Computed values

* HfTaTiVSi₈ (#8): PBE (remark: doubtful: it includes the strain energy of another functional's geometry) mixing energy relative to Hf₂TiVSi₈ and Ta₂TiVSi₈ in the Cm structure 0.305 meV/atom